Calculated properties

Within PBEsol, AgNbO3 (silver niobate) [R3c, #161] is found to have a calculated band gap of 1.8 eV. As measured, AgNbO3 (phase not stated) has a band gap of 2.86 eV.

Zn2SnGeAs4 [I-4, #82] was studied in DD-r2SCANH with spin-orbit coupling, where its calculated band gap equals 0.7 eV.

Within r2SCANh, Hg2Cd2TeSe3 [C2, #5] is found to have a calculated band gap of 0.7 eV.

Within HSE06, TlCu2PSe3 [P213, #198] is found to have a calculated band gap of 1.8 eV.

Within r2SCAN+rVV10, CsDySe2 [R-3m, #166] (remark: 4f levels left out) is found to have a calculated band gap of 2.1 eV.

CsCl-type LuPd [Pm-3m] was studied in r2SCAN+rVV10, where its calculated band gap equals 0.0 eV.

Mg5Tl2In12Si5As4P20 [I-4, #82] was studied in r2SCAN, where its calculated band gap equals 0.7 eV.

Within HSE06 with spin-orbit coupling, B4AsP3 [Pmn21, #31] is found to have a calculated band gap of 1.7 eV.

CaAu2F12 [P-4m2] was studied in HSE06, where its calculated band gap equals 3.8 eV.

ordered NiGa0.75Al0.25 [Im-3m, #229] was studied in PBEsol, where its calculated band gap equals 0.0 eV.

KInH4 [Pnma, #62] was studied in DD-r2SCANH with spin-orbit coupling, where its calculated band gap equals 7.3 eV.

Within r2SCAN, W14Os3Ir15 [P1] is found to have a calculated band gap of 0.0 eV.